First-principles data

1. tetragonal Al<sub>2</sub>MnTe<sub>4</sub> [#121], (112) slab: r²SCAN+rVV10 (remark: may be polar) surface energy 0.58 J/m²
2. La2PtSi3 [P6/mmm], (11-21) surface: r²SCAN surface energy 1.29 J/m²
3. tetragonal ordered AlSb<sub>0.5</sub>As<sub>0.5</sub> [#115], (110) slab: r²SCAN+rVV10 surface energy 1.03 J/m²
4. monoclinic Au<sub>2</sub>Y<sub>5</sub> [#15], (312) slab: r²SCAN surface energy 1.18 J/m²
5. trigonal MgCa<sub>2</sub>O<sub>3</sub> [#164], (10-12) slab: r²SCAN surface energy 0.76 J/m²
6. hexagonal BiTlPt<sub>2</sub> [#187], (21-30) slab: r²SCAN+rVV10 surface energy 1.05 J/m²
7. tetragonal Th<sub>2</sub>YSi<sub>2</sub> [#127], (210) slab: r²SCAN surface energy 1.43 J/m²
8. tetragonal SnCu<sub>2</sub>Th<sub>2</sub> [#127], (111) slab: r²SCAN+rVV10 surface energy 1.50 J/m²
9. Sc2GeSe [R-3m], (10-14) surface: r²SCAN+rVV10 surface energy 0.90 J/m²
10. Cu3Au-type Ir<sub>3</sub>Ta, (110) slab: r²SCAN surface energy 3.43 J/m²
11. cubic Ca<sub>3</sub>PI<sub>3</sub> [#214], (100) slab: r²SCAN surface energy 0.29 J/m²
12. cubic Mo<sub>2</sub>CaO<sub>4</sub> [#227], (111) slab: r²SCAN+U surface energy 1.61 J/m²
13. orthorhombic Ta<sub>3</sub>HfSi<sub>2</sub> [#42], (110) slab: r²SCAN surface energy 2.54 J/m²
14. tetragonal Zr<sub>21</sub>S<sub>8</sub> [#87], (410) slab: r²SCAN (remark: perhaps lowered by a distortion) surface energy 1.67 J/m²
15. tetragonal ZnHf<sub>2</sub> [#139], (102) slab: r²SCAN surface energy 2.02 J/m²
16. K2Ti2O5 [C2/m], (111) surface: r²SCAN surface energy 0.55 J/m²